At the r2SCAN+rVV10 level, the reaction Al-N + H2 → Al-H + H-N of one molecule with one Al-N bond in non-crystalline Al₃O₃N (at one 2.04 Å bond picked for a low transition state, with the attacked Al bonded to 1 O and 3 N, and the leaving N to 4 Al at angles of 107°, 110° and 112° to the bond, at the transition state) (remark: a learned potential made the glass; other bonds change too) shows a Bader charge of the attacked Al of 2.43 e, a Bader charge of the leaving N of -2.28 e, a Bader charge of the molecule's attacking H of -0.12 e and a Bader charge of the transferred H of 0.00 e.